formula; space group; case; functional; remark; result
Zr2AuCd; P4mm; -; TM; -; volume 20.4 Å³/atom
LiKSSe4; I-4; -; r2SCAN; -; calculated band gap 1.16 eV
Ti2Ge; I4/mcm; -; TM; -; volume 16.0 Å³/atom
SbRh3; Pm-3m; -2.4% biaxial strain in the (001) plane; HISS; -; calculated band gap 0.00 eV
BiAlF6; R-3; on the lattice of BiGaF6; HSE06+BSE; -; "binding energy of the lowest direct exciton 1.747 eV; energy of the lowest bright exciton 5.495 eV; refractive index at 589 nm with excitons 1.669"
AlIrZn2; I-4m2; -; PET-OMat-S (machine-learned potential); -; volume 14.2 Å³/atom
half-Heusler lithium zinc arsenide; F-43m; uniaxially strained by -2% along [110]; SevenNet-l3i5 (machine-learned potential); -; "energy relative to the unstrained cell 1.781 meV/atom; uniaxial stress, positive in tension -1.586 GPa"
Sn3GeSi; R3m; shear strain of +1.8% between the [1-100] and [0001] directions; PBEsol; -; "energy relative to the unstrained cell 0.795 meV/atom; shear stress 0.474 GPa"
ZrTiPd; P4/nmm; +0.8% (001) biaxial strain; r2SCAN; without LO-TO splitting; top optical phonon 290 cm-1
MoAl; Pm-3m; -; r2SCAN; -; "density 6.782 g/cm³; mean distance to the nearest neighbour 2.694 Å; lattice constant a 3.111 Å; mean distance from the Al site to its 8 nearest neighbours 2.694 Å"
Cs3RbCu2P2; Pm; (100) in-plane biaxial strain of -3.6%, no out-of-plane cell relaxation; PBEsol+D3(BJ); -; calculated band gap 0.67 eV
AlBP2; P-4m2; -; PET-MAD-S 1.6 (machine-learned potential); without LO-TO splitting; top optical phonon 683 cm-1
Na3Li2InO4; C2; -; r2SCAN+D3(BJ)-ATM; doubtful: it includes the strain energy of another functional's geometry; energy of formation -1.61 eV/atom
MgV2S4O2; Cm; -; PBEsol; -; volume 18.6 Å³/atom
VMoPt4; Pmmm; on the lattice of NbMoPt4; optB86b-vdW; -; density of states within about 0.2 eV of the Fermi level 0.712 states/eV per atom
Li2LaYSe4; P2/m; -; PET-MAD-S 1.6 (machine-learned potential); -; energy of formation -1.97 eV/atom